Relaxed structures from a DFT study of the C vacancy at the C core of the Frank partial of vacancy type in SiC (P63mc)

They can include metastable forms and reference structures, such as a clean host or a free molecule. Learned potentials proposed many of the starting structures, and made any amorphous part.

The defect in the dipole's cell (C359Si360), relaxed in r2SCAN:
719
Lattice="15.9459 -19.0004 0.0069 16.0182 19.0004 0.1043 0 0 12.3107" pbc="T T T"
Si 17.703 -13.539 0.032
C 17.715 -11.621 0.043
Si 15.941 -10.964 0.031
C 15.941 -9.071 0.038
C 14.209 -6.496 0.035
Si 5.374 3.012 0.049
Si 21.262 -10.859 0.063
C 21.257 -8.976 0.063
Si 19.476 -8.42 0.057
Si 24.805 -8.031 0.068
C 19.488 -6.535 0.067
Si 15.991 -5.93 0.054
Si 21.242 -5.855 0.073
C 16.042 -4.06 0.073
C 21.259 -3.991 0.087
Si 12.563 -3.353 0.052
Si 17.802 -3.434 0.088
Si 7.246 -2.611 0.144
C 17.876 -1.562 0.117
C 12.691 -1.523 0.08
Si 10.975 -0.892 0.081
Si 16.135 -0.936 0.106
Si 21.359 -0.91 0.136
C 11.007 0.899 0.112
C 16.11 0.929 0.13
Si 9.185 1.012 0.111
Si 14.37 1.545 0.113
C 8.966 2.875 0.091
C 14.278 3.405 0.103
C 19.482 3.421 0.131
Si 10.718 3.744 0.094
Si 21.239 3.987 0.136
Si 16.019 4.055 0.112
C 5.362 4.94 0.052
C 10.681 5.604 0.084
Si 7.112 5.776 0.07
C 21.268 5.846 0.106
C 16.002 5.929 0.101
Si 12.452 6.374 0.09
Si 17.764 6.572 0.105
C 7.125 7.676 0.067
C 12.468 8.254 0.083
C 17.768 8.465 0.093
Si 10.662 8.688 0.076
Si 15.993 9.081 0.088
C 10.668 10.569 0.066
Si 19.53 1.552 0.188
C 21.266 0.918 0.281
Si 6.171 0.401 1.231
C 25.259 0.461 1.358
C 16.776 -16.742 1.533
C 13.229 -14.041 1.531
Si 15.026 -13.485 1.549
C 9.73 -11.115 1.533
C 7.951 -8.415 1.519
Si 11.523 -8.171 1.543
C 11.54 -6.292 1.545
C 6.183 -5.707 1.519
Si 8.018 -5.355 1.524
C 8.085 -3.529 1.535
C 2.639 -2.892 1.507
Si 4.467 -2.291 1.519
Si 24.23 -1.101 1.542
C 4.427 -0.333 1.521
Si 0.787 0.333 1.505
Si 27.184 0.529 1.504
C 18.609 -14.178 1.572
Si 20.389 -13.472 1.597
C 15.042 -11.569 1.565
C 20.395 -11.554 1.599
Si 18.603 -10.976 1.586
Si 13.287 -10.831 1.553
C 18.601 -9.081 1.591
C 13.275 -8.941 1.56
C 23.93 -8.735 1.606
Si 16.833 -8.45 1.582
Si 22.124 -8.29 1.604
C 16.852 -6.563 1.593
C 22.125 -6.425 1.611
Si 18.616 -5.929 1.606
Si 13.354 -5.846 1.572
Si 23.873 -5.702 1.604
C 18.654 -4.058 1.624
C 13.417 -3.997 1.59
C 23.849 -3.883 1.6
Si 15.195 -3.423 1.611
Si 20.402 -3.398 1.632
Si 9.873 -3.099 1.58
Si 25.503 -2.971 1.599
C 29.119 -2.931 1.588
C 15.281 -1.557 1.636
C 10.027 -1.255 1.639
C 7.45 -0.921 1.647
Si 13.552 -0.929 1.627
C 30.893 -0.302 1.588
C 13.543 0.915 1.65
Si 11.796 1.486 1.647
C 6.304 2.38 1.594
C 27.36 2.517 1.588
Si 2.652 2.899 1.551
Si 29.181 3.025 1.612
Si 8.015 3.324 1.617
C 11.66 3.306 1.635
Si 23.869 3.794 1.583
Si 13.395 3.982 1.64
C 8.02 5.232 1.614
C 23.927 5.637 1.6
C 13.362 5.835 1.632
C 18.633 5.93 1.647
Si 25.749 5.991 1.619
Si 9.77 6.102 1.62
Si 15.119 6.535 1.637
Si 20.409 6.504 1.643
C 9.797 7.986 1.615
Si 7.983 8.389 1.606
C 15.123 8.422 1.628
C 20.416 8.386 1.631
Si 23.992 8.702 1.623
Si 13.33 8.943 1.621
Si 18.656 9.078 1.631
C 13.325 10.843 1.61
C 18.649 10.978 1.623
Si 11.517 11.304 1.604
Si 22.204 11.392 1.627
Si 16.866 11.637 1.617
C 11.505 13.219 1.596
C 16.854 13.56 1.608
Si 13.228 14.092 1.595
Si 18.655 14.181 1.615
Si 14.982 16.759 1.591
C 20.492 -1.539 1.667
Si 18.732 -0.935 1.662
C 8.796 -0.239 1.657
C 18.685 0.929 1.713
Si 16.946 1.561 1.675
C 16.883 3.437 1.654
C 22.083 3.357 1.68
Si 18.631 4.055 1.665
Si 22.16 1.513 1.861
Si 24.475 1.272 2.842
Si 7.251 -2.556 2.942
C 14.035 -16.691 3.046
C 5.382 -2.989 3.041
C 1.706 -0.311 3.05
Si 15.865 -16.091 3.07
C 15.907 -14.166 3.088
Si 17.703 -13.54 3.108
Si 12.378 -13.306 3.071
C 17.715 -11.623 3.12
C 12.386 -11.397 3.088
Si 15.941 -10.965 3.108
Si 21.262 -10.86 3.139
Si 10.641 -10.593 3.075
C 15.942 -9.072 3.116
C 21.257 -8.977 3.14
C 10.617 -8.711 3.081
Si 14.185 -8.374 3.104
Si 19.476 -8.42 3.134
Si 24.805 -8.031 3.145
Si 8.865 -7.909 3.068
C 14.21 -6.497 3.113
C 19.487 -6.535 3.145
C 24.808 -6.161 3.142
C 8.876 -6.042 3.062
Si 15.991 -5.93 3.132
Si 10.691 -5.626 3.091
Si 26.53 -5.262 3.141
Si 5.341 -4.949 3.053
C 10.762 -3.768 3.112
Si 12.583 -3.367 3.137
Si 22.996 -3.31 3.137
C 26.499 -3.333 3.136
Si 28.165 -2.331 3.12
C 23.157 -1.415 3.111
C 28.059 -0.271 3.068
Si 3.548 0.33 3.072
Si 29.956 0.357 3.118
C 3.57 2.265 3.094
Si 5.372 2.967 3.125
C 24.69 3.088 3.103
Si 26.538 3.318 3.134
C 5.361 4.92 3.129
Si 7.106 5.767 3.146
Si 23.068 6.318 3.149
C 7.124 7.672 3.144
C 10.668 10.568 3.143
Si 14.182 11.555 3.148
C 14.157 13.497 3.137
Si 15.941 14.192 3.143
C 15.91 16.122 3.136
Si 17.736 16.761 3.148
Si 21.242 -5.855 3.151
C 16.042 -4.06 3.15
C 21.258 -3.991 3.165
Si 17.802 -3.435 3.165
C 17.875 -1.562 3.194
C 12.727 -1.538 3.173
Si 11.026 -0.916 3.17
Si 16.134 -0.938 3.183
Si 21.358 -0.911 3.214
C 11.003 0.88 3.187
C 16.11 0.927 3.207
Si 9.183 0.959 3.187
Si 14.371 1.542 3.189
C 8.952 2.832 3.161
C 14.279 3.403 3.18
C 19.482 3.42 3.209
Si 10.713 3.733 3.168
Si 21.239 3.986 3.214
Si 16.02 4.054 3.189
C 26.597 5.237 3.157
C 10.676 5.596 3.161
C 21.268 5.845 3.184
C 16.002 5.927 3.179
Si 12.45 6.371 3.167
Si 17.764 6.571 3.183
C 23.073 8.188 3.161
C 12.467 8.251 3.16
C 17.768 8.464 3.172
Si 10.661 8.686 3.153
Si 21.32 8.945 3.17
Si 15.992 9.08 3.166
C 21.308 10.832 3.167
C 15.98 10.984 3.156
Si 19.548 11.589 3.162
C 19.548 13.512 3.154
Si 19.529 1.551 3.266
C 21.266 0.917 3.358
C 25.26 0.46 4.436
C 8.061 -3.426 4.525
C 16.769 -16.743 4.611
C 18.606 -14.177 4.649
C 13.23 -14.042 4.609
Si 15.027 -13.487 4.628
C 15.043 -11.57 4.643
C 9.73 -11.116 4.612
Si 13.288 -10.832 4.631
C 13.278 -8.944 4.639
C 7.948 -8.424 4.603
Si 11.528 -8.176 4.625
C 11.549 -6.301 4.633
C 6.187 -5.694 4.59
Si 8.01 -5.294 4.57
Si 9.866 -3.097 4.642
C 2.646 -2.887 4.579
Si 4.488 -2.283 4.583
Si 24.23 -1.101 4.619
C 4.423 -0.324 4.626
Si 0.765 0.331 4.581
Si 27.185 0.529 4.582
Si 2.644 2.901 4.629
Si 20.386 -13.471 4.667
C 20.394 -11.553 4.673
Si 18.602 -10.976 4.663
C 18.6 -9.081 4.669
C 23.93 -8.735 4.683
Si 16.832 -8.45 4.66
Si 22.123 -8.29 4.681
C 16.851 -6.563 4.672
C 22.125 -6.425 4.688
Si 13.358 -5.85 4.656
Si 18.615 -5.929 4.685
Si 23.873 -5.703 4.681
C 18.652 -4.057 4.702
C 13.426 -4.002 4.678
C 23.849 -3.884 4.677
Si 15.2 -3.424 4.694
Si 20.401 -3.398 4.71
Si 25.503 -2.971 4.677
C 29.114 -2.932 4.666
C 15.292 -1.559 4.721
C 20.491 -1.539 4.745
C 10.027 -1.256 4.714
Si 13.568 -0.931 4.714
Si 18.73 -0.935 4.741
C 8.793 -0.275 4.739
C 30.881 -0.303 4.665
C 13.546 0.914 4.726
Si 11.8 1.486 4.72
C 6.298 2.404 4.678
C 27.361 2.516 4.666
Si 29.182 3.024 4.691
Si 8.013 3.319 4.693
C 11.658 3.304 4.707
C 16.884 3.436 4.731
Si 23.869 3.794 4.661
Si 13.395 3.982 4.715
Si 18.631 4.054 4.743
C 8.02 5.226 4.688
C 23.927 5.638 4.679
C 13.361 5.834 4.708
C 18.633 5.929 4.725
Si 25.749 5.991 4.698
Si 9.769 6.101 4.696
Si 15.118 6.534 4.714
Si 20.409 6.504 4.721
C 9.796 7.985 4.691
Si 7.982 8.389 4.681
C 15.122 8.421 4.706
C 20.415 8.384 4.711
Si 23.99 8.698 4.705
Si 13.33 8.942 4.698
Si 18.657 9.079 4.709
C 13.324 10.842 4.688
C 18.649 10.979 4.701
Si 11.517 11.303 4.682
Si 22.21 11.399 4.703
Si 16.867 11.638 4.694
C 11.503 13.218 4.674
C 16.855 13.561 4.685
Si 13.226 14.09 4.673
Si 18.658 14.185 4.69
Si 14.975 16.757 4.67
C 18.685 0.928 4.791
Si 16.946 1.56 4.752
C 22.083 3.357 4.758
Si 22.16 1.513 4.938
C 7.473 -0.793 4.953
Si 6.109 0.482 5.084
Si 24.475 1.272 5.92
Si 7.251 -2.513 5.991
C 14.035 -16.691 6.127
Si 12.378 -13.305 6.149
Si 8.86 -7.89 6.138
C 8.864 -6.01 6.123
Si 5.345 -4.937 6.123
C 5.386 -2.977 6.107
C 1.667 -0.315 6.128
C 28.059 -0.271 6.149
Si 15.865 -16.092 6.151
C 15.908 -14.166 6.168
Si 17.704 -13.54 6.188
C 17.716 -11.622 6.199
C 12.385 -11.395 6.166
Si 15.941 -10.965 6.186
Si 21.26 -10.86 6.216
Si 10.639 -10.588 6.154
C 15.941 -9.071 6.195
C 21.256 -8.976 6.217
C 10.613 -8.704 6.16
Si 14.185 -8.373 6.185
Si 19.476 -8.42 6.212
Si 24.804 -8.031 6.222
C 14.209 -6.497 6.198
C 19.487 -6.535 6.222
C 24.807 -6.161 6.22
Si 15.99 -5.93 6.213
Si 21.242 -5.855 6.228
Si 10.685 -5.615 6.168
Si 26.529 -5.262 6.219
C 16.042 -4.06 6.234
C 21.258 -3.991 6.242
C 10.753 -3.757 6.186
Si 12.577 -3.363 6.215
Si 17.802 -3.435 6.246
Si 22.996 -3.31 6.214
C 26.499 -3.333 6.215
Si 28.165 -2.332 6.2
C 23.157 -1.415 6.188
Si 11.022 -0.908 6.25
Si 3.476 0.32 6.156
Si 29.956 0.357 6.2
C 3.559 2.269 6.174
C 8.957 2.852 6.239
Si 5.355 3.02 6.213
C 24.69 3.088 6.181
Si 26.538 3.318 6.212
Si 10.718 3.741 6.244
C 5.353 4.946 6.208
C 26.597 5.238 6.235
C 10.678 5.6 6.237
Si 7.106 5.775 6.22
Si 23.068 6.319 6.229
Si 12.451 6.373 6.244
C 7.124 7.676 6.218
C 23.073 8.189 6.243
C 12.467 8.252 6.238
C 17.768 8.464 6.249
Si 10.661 8.687 6.23
Si 21.321 8.949 6.247
Si 15.992 9.08 6.243
C 10.668 10.568 6.221
C 21.31 10.837 6.243
C 15.98 10.984 6.233
Si 14.181 11.555 6.226
Si 19.55 11.593 6.238
C 14.156 13.496 6.215
C 19.551 13.517 6.229
Si 15.94 14.191 6.22
C 15.908 16.119 6.212
Si 17.731 16.756 6.222
C 17.876 -1.562 6.275
C 12.722 -1.533 6.251
Si 16.135 -0.938 6.267
Si 21.358 -0.91 6.291
C 11.019 0.889 6.263
C 16.111 0.928 6.286
Si 9.211 1 6.311
Si 14.372 1.543 6.268
Si 19.529 1.551 6.344
C 14.28 3.404 6.256
C 19.482 3.421 6.287
Si 21.239 3.986 6.292
Si 16.021 4.054 6.266
C 21.268 5.845 6.262
C 16.002 5.928 6.256
Si 17.764 6.571 6.26
C 21.266 0.917 6.436
Si 6.116 0.457 7.462
C 25.259 0.461 7.514
Si 8.005 -5.28 7.643
C 8.058 -3.423 7.576
Si 4.475 -2.279 7.649
C 16.772 -16.742 7.695
C 18.607 -14.176 7.731
C 13.229 -14.04 7.687
Si 15.026 -13.485 7.706
C 15.042 -11.568 7.721
C 9.729 -11.112 7.69
Si 18.602 -10.974 7.742
Si 13.286 -10.829 7.709
C 18.6 -9.08 7.747
C 13.273 -8.94 7.718
C 7.951 -8.404 7.681
Si 16.833 -8.45 7.738
Si 11.521 -8.166 7.705
C 11.535 -6.287 7.716
Si 13.35 -5.844 7.736
C 6.184 -5.685 7.665
Si 9.853 -3.07 7.711
C 2.643 -2.89 7.652
C 29.118 -2.931 7.745
Si 24.23 -1.101 7.697
C 4.391 -0.334 7.686
Si 0.775 0.332 7.675
Si 27.184 0.529 7.661
C 27.36 2.517 7.744
Si 2.648 2.9 7.716
Si 23.87 3.794 7.739
Si 20.387 -13.466 7.755
C 20.395 -11.55 7.755
C 23.929 -8.734 7.761
Si 22.123 -8.29 7.759
C 16.853 -6.563 7.751
C 22.124 -6.425 7.766
Si 18.616 -5.929 7.763
Si 23.873 -5.702 7.759
C 18.654 -4.058 7.781
C 13.413 -3.994 7.761
C 23.849 -3.883 7.755
Si 15.193 -3.423 7.775
Si 20.402 -3.398 7.788
Si 25.503 -2.971 7.755
C 15.281 -1.557 7.803
C 20.492 -1.539 7.823
C 10.007 -1.227 7.782
Si 13.553 -0.926 7.798
Si 18.733 -0.935 7.819
C 30.886 -0.303 7.752
C 8.782 -0.193 7.819
C 13.55 0.918 7.806
Si 11.808 1.494 7.803
Si 16.946 1.561 7.831
C 6.289 2.426 7.762
Si 29.181 3.025 7.769
Si 8.006 3.341 7.771
C 11.663 3.311 7.782
C 16.883 3.438 7.809
C 22.083 3.357 7.836
Si 13.397 3.985 7.792
Si 18.631 4.055 7.821
C 8.018 5.243 7.761
C 23.927 5.638 7.756
C 13.363 5.837 7.786
C 18.633 5.93 7.802
Si 25.748 5.993 7.776
Si 9.77 6.106 7.773
Si 15.119 6.536 7.792
Si 20.409 6.506 7.799
C 9.797 7.988 7.768
Si 7.983 8.39 7.759
C 15.123 8.423 7.783
C 20.415 8.387 7.788
Si 23.992 8.709 7.783
Si 13.33 8.943 7.776
Si 18.657 9.081 7.786
C 13.324 10.844 7.766
C 18.65 10.981 7.778
Si 11.517 11.304 7.759
Si 22.209 11.408 7.779
Si 16.867 11.639 7.771
C 11.504 13.219 7.752
C 16.856 13.561 7.761
Si 13.228 14.091 7.751
Si 18.657 14.185 7.765
Si 14.981 16.758 7.75
C 18.685 0.929 7.869
C 7.426 -0.76 8.036
Si 22.16 1.513 8.016
Si 7.226 -2.495 8.992
Si 24.475 1.272 8.998
C 14.034 -16.69 9.204
Si 15.864 -16.089 9.229
C 15.907 -14.164 9.246
Si 12.377 -13.303 9.226
C 12.383 -11.392 9.244
Si 10.635 -10.582 9.231
C 10.605 -8.695 9.238
Si 8.852 -7.867 9.223
C 8.844 -5.968 9.217
Si 5.342 -4.934 9.197
C 5.386 -2.974 9.172
C 1.719 -0.308 9.219
C 28.057 -0.271 9.226
Si 3.578 0.327 9.241
Si 17.703 -13.538 9.266
C 17.715 -11.621 9.277
Si 15.94 -10.964 9.264
Si 21.261 -10.857 9.296
C 15.941 -9.071 9.272
C 21.256 -8.975 9.296
Si 14.184 -8.372 9.261
Si 19.476 -8.419 9.29
Si 24.804 -8.03 9.3
C 14.209 -6.496 9.272
C 19.488 -6.535 9.3
C 24.807 -6.161 9.298
Si 15.991 -5.929 9.289
Si 21.243 -5.855 9.306
Si 10.671 -5.59 9.252
Si 26.53 -5.262 9.297
C 16.042 -4.06 9.309
C 21.259 -3.991 9.32
C 10.72 -3.723 9.274
Si 17.802 -3.434 9.322
Si 12.556 -3.348 9.297
Si 22.996 -3.31 9.292
C 26.499 -3.333 9.292
Si 28.165 -2.331 9.277
C 12.688 -1.518 9.337
C 23.157 -1.414 9.266
Si 10.973 -0.881 9.331
Si 16.135 -0.936 9.343
Si 29.954 0.357 9.278
C 11.012 0.91 9.336
Si 9.19 1.034 9.35
Si 14.372 1.546 9.348
C 3.58 2.268 9.258
C 8.962 2.886 9.304
Si 5.377 2.994 9.29
C 24.69 3.088 9.259
Si 26.537 3.319 9.289
C 14.279 3.406 9.335
Si 10.719 3.748 9.318
Si 16.02 4.055 9.345
C 5.36 4.937 9.291
C 26.596 5.239 9.313
C 10.682 5.607 9.314
Si 7.108 5.777 9.3
C 21.268 5.846 9.339
C 16.002 5.929 9.334
Si 23.068 6.32 9.305
Si 12.453 6.376 9.322
Si 17.764 6.572 9.338
C 7.125 7.678 9.298
C 23.073 8.191 9.316
C 12.468 8.255 9.316
C 17.768 8.465 9.326
Si 10.662 8.689 9.307
Si 21.321 8.952 9.324
Si 15.993 9.081 9.321
C 10.668 10.569 9.299
C 21.311 10.843 9.32
C 15.981 10.986 9.312
Si 14.182 11.556 9.303
Si 19.551 11.595 9.316
C 14.16 13.498 9.293
C 19.551 13.52 9.307
Si 15.945 14.195 9.298
C 15.921 16.125 9.293
Si 17.754 16.764 9.304
C 17.876 -1.562 9.352
Si 21.359 -0.91 9.369
C 16.111 0.929 9.364
Si 19.529 1.552 9.421
C 19.482 3.421 9.365
Si 21.239 3.987 9.369
C 21.266 0.918 9.514
C 25.259 0.461 10.592
C 6.178 -5.673 10.747
Si 7.978 -5.215 10.745
C 7.986 -3.266 10.736
C 2.676 -2.879 10.739
Si 4.536 -2.28 10.741
Si 0.778 0.333 10.738
Si 27.184 0.529 10.738
C 16.774 -16.741 10.769
C 18.608 -14.175 10.807
C 13.228 -14.04 10.764
Si 15.025 -13.484 10.783
Si 20.387 -13.465 10.827
C 15.041 -11.568 10.798
C 20.395 -11.549 10.832
C 9.728 -11.112 10.766
Si 18.602 -10.974 10.819
Si 13.285 -10.829 10.786
C 18.6 -9.079 10.824
C 13.273 -8.939 10.794
C 23.93 -8.734 10.839
C 7.946 -8.41 10.753
Si 16.833 -8.45 10.815
Si 22.123 -8.29 10.837
Si 11.522 -8.165 10.778
C 16.853 -6.563 10.827
C 22.125 -6.424 10.844
C 11.537 -6.286 10.783
Si 18.617 -5.929 10.84
Si 13.352 -5.843 10.808
Si 23.873 -5.702 10.837
C 13.414 -3.994 10.829
C 23.85 -3.883 10.833
Si 15.193 -3.421 10.847
Si 9.808 -3.011 10.803
Si 25.503 -2.971 10.832
C 29.119 -2.931 10.822
Si 24.23 -1.101 10.775
C 4.569 -0.327 10.759
C 30.888 -0.301 10.823
C 6.34 2.431 10.826
C 27.36 2.517 10.822
Si 2.651 2.902 10.785
Si 29.181 3.026 10.847
Si 23.869 3.794 10.816
C 8.028 5.25 10.844
C 23.927 5.638 10.833
C 9.799 7.991 10.847
Si 7.984 8.39 10.838
C 13.325 10.844 10.843
Si 11.517 11.304 10.837
Si 16.869 11.641 10.849
C 11.505 13.219 10.83
C 16.862 13.566 10.84
Si 13.228 14.092 10.828
Si 18.667 14.189 10.845
Si 14.983 16.759 10.825
C 18.654 -4.058 10.857
Si 20.402 -3.398 10.865
C 15.281 -1.556 10.874
C 20.492 -1.539 10.901
C 9.886 -1.153 10.864
Si 13.554 -0.922 10.867
Si 18.732 -0.934 10.896
C 8.66 0.059 10.879
C 13.545 0.922 10.883
C 18.685 0.929 10.947
Si 11.797 1.494 10.88
Si 16.946 1.562 10.909
C 11.657 3.313 10.864
Si 8.039 3.356 10.851
C 16.883 3.438 10.887
C 22.083 3.357 10.913
Si 13.394 3.985 10.871
Si 18.631 4.055 10.898
C 13.363 5.838 10.864
C 18.633 5.93 10.88
Si 25.748 5.993 10.852
Si 9.776 6.11 10.852
Si 15.119 6.536 10.87
Si 20.409 6.505 10.876
C 15.123 8.423 10.861
C 20.415 8.386 10.864
Si 23.99 8.707 10.856
Si 13.33 8.944 10.854
Si 18.657 9.08 10.863
C 18.65 10.981 10.855
Si 22.211 11.411 10.858
Si 22.16 1.514 11.094
Si 6.424 0.496 11.156
Si 24.475 1.272 12.075
C 14.035 -16.69 12.281
Si 15.866 -16.09 12.304
C 15.907 -14.165 12.323
Si 12.377 -13.304 12.304
C 12.384 -11.393 12.321
Si 10.637 -10.586 12.308
C 10.609 -8.701 12.311
Si 14.185 -8.372 12.337
Si 8.857 -7.884 12.286
C 8.855 -5.998 12.272
Si 10.676 -5.6 12.313
Si 5.338 -4.955 12.294
C 10.73 -3.733 12.328
C 5.384 -2.994 12.308
C 23.157 -1.414 12.344
C 1.712 -0.312 12.268
C 28.059 -0.27 12.303
Si 3.548 0.323 12.287
C 3.58 2.268 12.322
C 24.69 3.089 12.336
C 24.808 -6.161 12.376
Si 26.53 -5.262 12.375
Si 22.996 -3.31 12.37
C 26.499 -3.333 12.37
Si 28.166 -2.331 12.354
Si 29.958 0.358 12.353
Si 26.537 3.318 12.367
C 26.596 5.238 12.39
Si 23.068 6.319 12.382
C 23.073 8.189 12.393
Si 21.321 8.948 12.399
C 21.309 10.838 12.394
C 15.981 10.985 12.388
Si 14.182 11.556 12.381
Si 19.548 11.589 12.394
C 14.159 13.498 12.37
C 19.547 13.513 12.39
Si 15.944 14.194 12.375
C 15.919 16.124 12.366
Si 17.749 16.76 12.375
